Calculated properties

crystal  system  theory  remark  result
non-crystalline Hf2Si2O5N2  reaction Hf-N + HCl → Hf-Cl + H-N of one molecule with one Hf-N bond, at one 2.06 Å bond picked for a low product, with the attacked Hf bonded to 5 O and 1 N, and the leaving N to 1 Si and 2 Hf at angles of 100° and 120° to the bond, in the product  r2SCAN+rVV10  a learned potential made the glass; other bonds change too; the molecule falls apart with no barrier; the attacked bond doesn't fully break  Bader charge of the attacked Hf 2.62 e; Bader charge of the leaving N -1.80 e; Bader charge of the molecule's Cl -0.70 e; Bader charge of the transferred H 0.39 e
non-crystalline HfAl2O5  reaction Hf-O + H2 → Hf-H + H-O of one molecule with one Hf-O bond, at one 2.09 Å bond picked for a low transition state, with the attacked Hf bonded to 6 O, and the leaving O to 2 Al and 1 Hf at angles of 99° and 111° to the bond, at the transition state  r2SCAN+rVV10  a learned potential made the glass; other bonds change too; the attacked bond doesn't fully break  Bader charge of the attacked Hf 2.66 e; Bader charge of the leaving O -1.49 e; Bader charge of the molecule's attacking H -0.67 e; Bader charge of the transferred H 0.58 e